Calculated properties

We ran r2SCAN on Zr3Ni8Pt (R3m) and found that its formation energy is -0.5 eV atom⁻¹.
When Cu3Ga (I4/mmm) is calculated with r2SCAN, the formation energy is -0.1 eV atom⁻¹.
We ran r²SCAN+rVV10 on Ra2Cu2PuSe5 (C2/m) and found that its formation energy is -1.5 eV atom⁻¹.
When Ca2GaBr (P2_1/m) is calculated with r²SCAN+rVV10, the formation energy is -1.2 eV atom⁻¹.
When SrY2RhO6 (P2_1/c) is calculated with r2SCAN, the formation energy is -2.7 eV atom⁻¹.
When NbMnRuGa (F-43m) is calculated with r2SCAN, the formation energy is -0.3 eV atom⁻¹.
We ran r²SCAN+rVV10 on CsNI (C2/m) and found that its formation energy is -1.1 eV atom⁻¹.
When Ti6GaSi (P-6m2) is calculated with r2SCAN, the formation energy is -0.4 eV atom⁻¹.